Calculated properties

- thermal ALD of ZrSi2 on Si-terminated ZrSi2(021) (axes c < a < b) from ZrCpCl3, then SiH4, then H2, doses: 10 Pa for 2 s then 100 Pa for 10 s then 100 Pa for 10 s, with 5 s purges: a mean-field microkinetic model on rev-vdW-DF2 (worse than guessing on published processes) (remark: this model missed its lab check; the model has no sink for the precursor's carbon, so any that stays limits growth; no growth of ZrSi2, with solid SiC favoured; that may be false, as this functional puts deposition too far uphill) net Si growth per cycle (100 °C) 0.00 atoms/nm², net Zr growth per cycle (100 °C) 0.00 atoms/nm², net Si growth per cycle (200 °C) 0.00 atoms/nm², net Zr growth per cycle (200 °C) 0.00 atoms/nm², net Si growth per cycle (300 °C) 0.011 atoms/nm², net Zr growth per cycle (300 °C) 0.0058 atoms/nm²
- LiF bulk phase in Fm-3m, etch reaction LiF(s) + CH3COOH(g) → Li(CH3COO)(g) + HF(g): ωB97M-V//r2SCAN+rVV10 (remark: only r2SCAN+rVV10 has a lab check's verdict) overall reaction energy per atom removed 2.56 eV
- bimolecular gas-phase exchange Sc(CH3)2Br + Al(CH3)3 → Sc(CH3)3 + Al(CH3)2Br: CCSD(T)//ωB97X-D3(BJ) (remark: not checked against measurements) reaction enthalpy at 298 K 69.7 kJ/mol
- *RhF6 → *RhF5 + *F on C2H5*-precovered Rh(111), 5.0 C2H5* nm⁻², lateral cell area: 1.01 nm²: r2SCAN+rVV10//rev-vdW-DF2 (remark: the same calculation in rev-vdW-DF2 missed its lab check on clean surfaces' barriers; any barrier to entering the layer is left out; the slab's lower magnetic state isn't used) energy of the transition state relative to the gas-phase reactant -4.49 eV
- reaction Ti(C6H6)2* → Ti(cyclo[CCHCHCHCHCH])(C6H6)* + H* on Si-terminated C54-TiSi2(111) precovered with 8.8 Si per nm², lateral cell area: 1.82 nm²: r2SCAN+rVV10//rev-vdW-DF2 (remark: the same calculation in rev-vdW-DF2 missed its lab check on clean surfaces' barriers; the search may have missed a lower arrangement of the layer) activation barrier from the adsorbed reactant 1.27 eV, energy of the transition state relative to the gas-phase reactant -0.98 eV, energy of the transition state less that on the clean surface, both relative to the gas -0.43 eV
- PtSe2 monolayer on a polar CuBiP2Se6 monolayer, √3×√3-on-1×1 stacking rotated by 30°, strain put on the polar layer, its polarization switched from pointing away from PtSe2 to pointing toward it: rev-vdW-DF2 (remark: not checked against measurements) change in the electrostatic potential step (vacuum above minus below) 0.522 V, change in the mean electrostatic potential at PtSe2's atoms relative to the polar layer's 0.216 V
- an O vacancy near the interface of SiO2 on Si0.75Ge0.25(001) strained to Si, 5.7 Å into the amorphous SiO2 from interface 1, total charge 0, reaction: Si-Si + NH3 → Si-NH2 + H-Si: r2SCAN (remark: one path at one site in one model; an end point may not be fully relaxed; may include a change elsewhere in the stack; not checked against measurements) forward barrier 1.19 eV, reverse barrier 2.26 eV, reaction energy (final less initial state) -1.06 eV
- amino-functionalized (001) facet of monoclinic-phase HfO2, carrying 3.8 NH2 bridges and 3.8 OH bridges per nm², C atom (bonded to 2 C and O) of intact adsorbed hexafluoroacetylacetone (enol), at a coverage of 0.95/nm²: HSE06 ΔSCF on r2SCAN+rVV10 geometries (remark: its lab check passed, but had no case like this; the surface is metastable, as it has a lower form; at best metastable, as a reacted form is lower; a bond of the surface opens) core-level C 1s binding energy (from the vacuum level of the adsorbate-free surface, calibrated to one measured line) 291.34 eV